crystal  symmetry  case  functional  remark  result
luzonite-type Ga<sub>3</sub>AlAs<sub>4</sub>  -  Au at the Al position, ordered alloy, elemental reference states for all atomic chemical potentials  hybrid DFT (HSE06)  not checked against measurements  formation energy with Fermi level in mid gap 2.62 eV; most stable charge with Fermi level in mid gap -2 e; formation energy with Fermi level at valence band top (charge -1) 3.47 eV; formation energy with Fermi level at valence band top (charge -2) 4.29 eV
2H-MoTe2  P63/mmc  Rh on Mo's site, with the pure elements as reservoirs  r2SCAN+rVV10 with HSE06 band edges  not checked against measurements  formation energy with Fermi level in mid gap 1.24 eV; most stable charge with Fermi level in mid gap 0.00 e
InAl<sub>3</sub>P<sub>4</sub>  P-43m, no. 215  Ti at the In position, ordered alloy, elemental reference states for all atomic chemical potentials  r2SCAN with HSE06 band edges  not checked against measurements  formation energy with Fermi level in mid gap 0.07 eV; most stable charge with Fermi level in mid gap 1 e
Zn<sub>4</sub>SeS<sub>3</sub>  P-43m, no. 215  Ru at an interstitial site, ordered alloy, elemental reference states for all atomic chemical potentials  rev-vdW-DF2 with HSE06 band edges  a lower state may be missing; not checked against measurements  formation energy with Fermi level in mid gap 3.75 eV; most stable charge with Fermi level in mid gap 1 e
Mg<sub>3</sub>CdTe<sub>4</sub>  P-43m, no. 215  Au at the Mg position, ordered alloy, elemental reference states for all atomic chemical potentials  rev-vdW-DF2 with HSE06 band edges  not checked against measurements  formation energy with Fermi level in mid gap 2.49 eV; most stable charge with Fermi level in mid gap -1 e
HfZrO4  P-1  Sc on Zr's site, an ordered alloy, with the pure elements as reservoirs  hybrid DFT (HSE06)  a hybrid suits this metal reservoir poorly; not checked against measurements  formation energy with Fermi level in mid gap 0.82 eV; most stable charge with Fermi level in mid gap -1 e; formation energy with Fermi level at valence band top (charge +2) 1.20 eV; formation energy with Fermi level at valence band top (charge +1) 1.59 eV; formation energy with Fermi level at valence band top (charge -1) 3.55 eV
alpha-tellurium dioxide  -  Ag at an interstitial site, using elemental reference phases for the atomic chemical potentials  rev-vdW-DF2 with HSE06 band edges  a lower state may be missing; not checked against measurements  formation energy with Fermi level in mid gap 2.06 eV; most stable charge with Fermi level in mid gap 1 e
GaAl<sub>3</sub>P<sub>4</sub>  P-43m, no. 215  Cl at an interstitial site, ordered alloy, elemental reference states for all atomic chemical potentials  hybrid DFT (HSE06)  a lower state may be missing; not checked against measurements  formation energy with Fermi level in mid gap 2.27 eV; most stable charge with Fermi level in mid gap 1 e; formation energy with Fermi level at valence band top (charge +1) 1.12 eV; formation energy with Fermi level at valence band top (charge -1) 3.85 eV
arsenic(III) selenide  C2/m, no. 12  Co at an interstitial site, using elemental reference phases for the atomic chemical potentials  hybrid DFT (HSE06)  a lower state may be missing; a hybrid suits this metal reservoir poorly; not checked against measurements  formation energy with Fermi level in mid gap -0.21 eV; most stable charge with Fermi level in mid gap 1 e; formation energy with Fermi level at valence band top (charge +2) -1.16 eV; formation energy with Fermi level at valence band top (charge +1) -0.72 eV; formation energy with Fermi level at valence band top (charge 0) 0.18 eV; formation energy with Fermi level at valence band top (charge -1) 1.16 eV
orthorhombic antimony(III) selenide  -  Ag at the Sb position, at the 4c position, 6 × Se at ⟨d⟩ = 2.95 Å, Δμ = 0 for every species exchanged, relative to its elemental phase  r2SCAN+rVV10 with HSE06 band edges  a lower state may be missing; not checked against measurements  formation energy with Fermi level in mid gap 0.72 eV; most stable charge with Fermi level in mid gap -2 e
stibnite antimony(III) sulfide  -  Bi at the S position, at the 4c position, 3 × Sb at ⟨d⟩ = 2.75 Å, Δμ = 0 for every species exchanged, relative to its elemental phase  hybrid DFT (HSE06)  a lower state may be missing; not checked against measurements  formation energy with Fermi level in mid gap 1.44 eV; most stable charge with Fermi level in mid gap 1 e; formation energy with Fermi level at valence band top (charge +1) 0.52 eV
hafnon (hafnium orthosilicate)  -  Mn at the Si position, using elemental reference phases for the atomic chemical potentials  rev-vdW-DF2 with HSE06 band edges  not checked against measurements  formation energy with Fermi level in mid gap 4.69 eV; most stable charge with Fermi level in mid gap 0.00 e
Aurivillius-phase SBT  Cmc2<sub>1</sub>, no. 36  Pt at an interstitial site, using elemental reference phases for the atomic chemical potentials  rev-vdW-DF2 with HSE06 band edges  a lower state may be missing; not checked against measurements  formation energy with Fermi level in mid gap 1.73 eV; most stable charge with Fermi level in mid gap 2 e
cubic strontium titanium oxide  Pm-3m, no. 221  Ca at the Ti position, using elemental reference phases for the atomic chemical potentials  r2SCAN with HSE06 band edges  not checked against measurements  formation energy with Fermi level in mid gap 4.89 eV; most stable charge with Fermi level in mid gap -2 e
tetragonal lead titanium oxide  P4mm, no. 99  Rh at the Ti position, using elemental reference phases for the atomic chemical potentials  hybrid DFT (HSE06)  a hybrid suits this metal reservoir poorly; not checked against measurements  formation energy with Fermi level in mid gap 7.68 eV; most stable charge with Fermi level in mid gap -1 e; formation energy with Fermi level at valence band top (charge +1) 7.98 eV; formation energy with Fermi level at valence band top (charge 0) 8.42 eV; formation energy with Fermi level at valence band top (charge -1) 9.24 eV
rhombohedral bismuth triselenide  R-3m, no. 166  Zr at the Bi position, using elemental reference phases for the atomic chemical potentials  hybrid DFT (HSE06)  a hybrid suits this metal reservoir poorly; not checked against measurements  formation energy with Fermi level in mid gap -3.41 eV; most stable charge with Fermi level in mid gap 1 e; formation energy with Fermi level at valence band top (charge +1) -3.83 eV
Al<sub>2</sub>SbAs  P-4m2, no. 115  Si at the As position, ordered alloy, elemental reference states for all atomic chemical potentials  rev-vdW-DF2 with HSE06 band edges  not checked against measurements  formation energy with Fermi level in mid gap 1.54 eV; most stable charge with Fermi level in mid gap -1 e
zircon (ZrSiO<sub>4</sub>)  -  Cd at the Zr position, using elemental reference phases for the atomic chemical potentials  r2SCAN with HSE06 band edges  not checked against measurements  formation energy with Fermi level in mid gap 8.39 eV; most stable charge with Fermi level in mid gap -2 e
ferroelectric LiTaO3  R3c  interstitial Fe, with the pure elements as reservoirs  r2SCAN with HSE06 band edges  a lower state may be missing; the guest may have taken a host atom's site; not checked against measurements  formation energy with Fermi level in mid gap -0.86 eV; most stable charge with Fermi level in mid gap 3 e
c-boron phosphide  -  Ir at the B position, using elemental reference phases for the atomic chemical potentials  hybrid DFT (HSE06)  a hybrid suits this metal reservoir poorly; not checked against measurements  formation energy with Fermi level in mid gap 3.12 eV; most stable charge with Fermi level in mid gap 0.00 e; formation energy with Fermi level at valence band top (charge +2) 2.03 eV; formation energy with Fermi level at valence band top (charge +1) 2.32 eV; formation energy with Fermi level at valence band top (charge 0) 3.12 eV; formation energy with Fermi level at valence band top (charge -1) 4.97 eV
Al<sub>4</sub>Sb<sub>3</sub>As  P-43m, no. 215  Si at the Sb position, ordered alloy, elemental reference states for all atomic chemical potentials  rev-vdW-DF2 with HSE06 band edges  not checked against measurements  formation energy with Fermi level in mid gap 0.71 eV; most stable charge with Fermi level in mid gap -1 e
InAlP<sub>2</sub>  P-4m2, no. 115  C at the P position, using elemental reference phases for the atomic chemical potentials  hybrid DFT (HSE06)  not checked against measurements  formation energy with Fermi level in mid gap 2.61 eV; most stable charge with Fermi level in mid gap -1 e; formation energy with Fermi level at valence band top (charge -1) 3.75 eV
bixbyite indium sesquioxide  -  Sr at the In position, 8a site, 6-fold coordinated by O, average neighbour distance 2.18 Å, with elemental reservoirs  hybrid DFT (HSE06)  not checked against measurements  formation energy with Fermi level in mid gap -0.20 eV; most stable charge with Fermi level in mid gap -1 e; formation energy with Fermi level at valence band top (charge +1) -0.70 eV; formation energy with Fermi level at valence band top (charge -1) 1.11 eV
MgZnSe<sub>2</sub>  P-4m2, no. 115  Sn at the Mg position, ordered alloy, elemental reference states for all atomic chemical potentials  r2SCAN+rVV10 with HSE06 band edges  not checked against measurements  formation energy with Fermi level in mid gap 3.04 eV; most stable charge with Fermi level in mid gap 1 e